DFT results

According to rev-vdW-DF2, N2 adsorbed on Ir(111) precovered with 1.9 (MeCp) per nm² (1.61 nm² cell) has a Bader charge on the adsorbate (net) of -0.27 e, a change in surface work function after adsorption of 0.06 eV and a maximum harmonic vibrational wavenumber of the adsorbate of 2093 cm⁻¹.